Crystal & Space group & Case & Method & Remark & log10 diffusivity (m²/s, T = 100 °C) & log10 diffusivity (m²/s, T = 400 °C) & log10 diffusivity (m²/s, T = 800 °C) & Apparent activation energy of the diffusion coefficient at 400 °C [eV] & Common logarithm of the diffusion frequency factor D₀ in m²/s at 400 °C \\
\hline
Ni2Al3 & P-3m1 & F hopping between interstitial positions, along the fastest diffusion direction, in the (001) plane & r²SCAN + harmonic transition-state theory & not checked against measurements; the barrier within one plane is at rougher settings; one saddle of the network is mostly a move of host atoms, with an assumed prefactor; one hop wasn't confirmed by a DFT saddle, so a barrier may be higher; reaching this path from the most stable site may cost more & -22.7 & -15.6 & -12.4 & 1.17 & -6.9 \\